First-principles data

According to VASP (PBE), the Cu film grown at 485 K and 10 ML/s on the Pd(100) substrate strained by −2% has an E_a for step descent of 0.490 eV, a base-10 logarithm of the areal density of islands in cm⁻² of 12.57, an exposed seed fraction at a nominal coverage of 1 ML of 1.05 % and a fraction exchanged into the seed of 0.1 %.

According to PBE, the Au/Pd(100) system at a growth temperature of 320 K and a deposition flux of 0.05 monolayers/s has an E_a for step descent of 0.502 eV.

At the VASP (PBE) level, the Cu/Rh(100) system at a growth temperature of 310 K and a deposition flux of 0.05 monolayers/s shows an E_a for step descent of 0.402 eV, a base-10 logarithm of the areal density of islands in cm⁻² of 12.93, an exposed seed fraction at a nominal coverage of 1 ML of 7.34 % and a fraction exchanged into the seed of 0.0 %.